| crystal | system | method | remark | equilibrium trap charge state with EF at Ev of a-La2O3 [e] | stable charge q with the Fermi energy at the amorphous La2O3 conduction-band edge [e] |
|---|---|---|---|---|---|
| H interstitial near the amorphous La2O3/amorphous SiO2 interface | 3.1 Å into the amorphous La2O3 from interface 1, bonded to 1 La + 1 O at charge +1, bonded to 3 La at charge -1 | HSE06 | one site in one model; shallow levels aren't counted | 1 | -1 |